r2SCAN predicts that a neutral manganese-on-gallium antisite defect (Mn_Ga) in MnPd3Ga2 in P4/mmm (24-atom cell, chemical potentials of the pure elements) has a defect formation energy of 0.0 eV.
rVV10 predicts that Hf2ZrS4Te2 in P3m1 has an average DOS within approximately ±0.4 eV of the Fermi level of 0.257 states/eV per atom.